Simulation summary

## TiSnPtS6 (space group P3m1), +1.6% biaxial strain in the (0001) plane, other dimensions held
rev-vdW-DF2 results
strain energy per atom: 5.727 meV per atom
direction-averaged in-plane stress σip (positive for tension): 2.786 GPa